We ran DFT-r2SCAN on Pt3Ni3Co2Fe [Imm2, #44] and found that its ΔHf is -0.15 eV atom⁻¹.
When WTiScC3 [P3m1, #156] is calculated with DFT-r2SCAN, the ΔHf is -0.59 eV atom⁻¹.